DFT results

Within DFT (r2SCAN), Co4Ni5 [I4/mmm, #139] is found to have an unscreened Drude plasma energy of 6.68 eV, an energy of the lowest plasmon mode of 11.92 eV, a localized surface plasmon resonance quality factor −ε_1/ε_2 at 633 nm of 0.56, a percentage of solar radiation absorbed by an opaque slab of 27 %, a luminous transmittance of a 10 nm thick film of 19 % and a hyperbolic window width of 0.00 eV. EuPdTl2 [Cmcm, #63] was studied in DFT (r2SCAN), where its unscreened Drude plasma energy equals 4.21 eV, its smallest principal Drude plasma energy ħω_p equals 4.10 eV, its energy of the lowest plasmon mode equals 10.53 eV, its localized surface plasmon resonance quality factor −ε_1/ε_2 at 633 nm equals 0.15, its percentage of solar radiation absorbed by an opaque slab equals 37 % and its luminous transmittance of a 10 nm thick film equals 25 %. Within DFT (r2SCAN), Y3CuGa12 [P4/mmm] is found to have an unscreened Drude plasma energy of 5.35 eV, a smallest principal Drude plasma energy ħω_p of 3.86 eV, an energy of the lowest plasmon mode of 14.18 eV, a localized surface plasmon resonance quality factor −ε_1/ε_2 at 633 nm of 0.49, a percentage of solar radiation absorbed by an opaque slab of 27 % and a luminous transmittance of a 10 nm thick film of 12 %. Within DFT (r2SCAN), Pd2InSi [P2_1/c, #14] is found to have an unscreened Drude plasma energy of 3.82 eV, a smallest principal Drude plasma energy ħω_p of 3.26 eV, an energy of the lowest plasmon mode of 14.52 eV, a localized surface plasmon resonance quality factor −ε_1/ε_2 at 633 nm of 0.19, a percentage of solar radiation absorbed by an opaque slab of 41 % and a luminous transmittance of a 10 nm thick film of 24 %. Ta3RhBe8 [P3m1, #156] was studied in DFT (r2SCAN), where its unscreened Drude plasma energy equals 2.35 eV, its smallest principal Drude plasma energy ħω_p equals 2.23 eV, its energy of the lowest plasmon mode equals 20.68 eV, its localized surface plasmon resonance quality factor −ε_1/ε_2 at 633 nm equals 0.02, its percentage of solar radiation absorbed by an opaque slab equals 42 % and its luminous transmittance of a 10 nm thick film equals 19 %. Within DFT (r2SCAN), Ca3Ni2Ga9 [Immm, #71] is found to have an unscreened Drude plasma energy of 3.66 eV, a smallest principal Drude plasma energy ħω_p of 3.26 eV, an energy of the lowest plasmon mode of 14.12 eV, a localized surface plasmon resonance quality factor −ε_1/ε_2 at 633 nm of 0.15, a percentage of solar radiation absorbed by an opaque slab of 39 % and a luminous transmittance of a 10 nm thick film of 22 %. Fe3CuAl4 [P4/mmm, #123] was studied in DFT (r2SCAN), where its unscreened Drude plasma energy equals 3.26 eV, its smallest principal Drude plasma energy ħω_p equals 2.13 eV, its localized surface plasmon resonance quality factor −ε_1/ε_2 at 633 nm equals 0.06, its percentage of solar radiation absorbed by an opaque slab equals 44 %, its luminous transmittance of a 10 nm thick film equals 27 % and its average interband ε₂ between 800 and 2500 nm equals 38. Within DFT (r2SCAN), Ni5Ir3 [P4/mmm, #123] is found to have an unscreened Drude plasma energy of 6.13 eV, a smallest principal Drude plasma energy ħω_p of 5.35 eV, an energy of the lowest plasmon mode of 21.81 eV, a localized surface plasmon resonance quality factor −ε_1/ε_2 at 633 nm of 0.70, a percentage of solar radiation absorbed by an opaque slab of 24 % and a luminous transmittance of a 10 nm thick film of 14 %.